Simulation summary

crystal	symmetry	system	theory	remark	E_f [eV]
Al1 Cu1 Mg3 Pt1 Y3	P3, no. 143	Al_Mg[0], 27-atom supercell, referenced to the pure elements	optB88-vdW	doubtful: it includes the strain energy of another functional's geometry	-0.62
Mg1 Sn1 Ti2	P4/mmm, no. 123	Ti_Sn[0], 32-atom supercell, referenced to the pure elements	r²SCAN	-	1.81